DFT results

## Mn2AsBr (space group P3m1), at 4 GPa
rVV10 results
density of states at the Fermi level: 0.656 states/eV per atom
⟨v_F⟩: 1.825 10⁵ m/s
maximum local spin moment: 3.062 μB

## rhombohedral BaFe2HfO6 (space group R32)
PBEsol results
cell volume per atom: 11.1 Å3/atom

## triclinic Cs4H4Se3SO16 (space group P1)
PBEsol results
a-axis lattice constant: 5.978 Å
b lattice parameter: 8.302 Å
cell parameter along the c axis: 10.04 Å
density: 3.661 g/cm³
average nearest-neighbor distance: 1.620 Å
distance from sulfur to the closest atom in its first coordination shell: 1.450 Å

## monoclinic Ti3IrSi4 (space group Pm)
PBE results
formation energy per atom: -0.63 eV/atom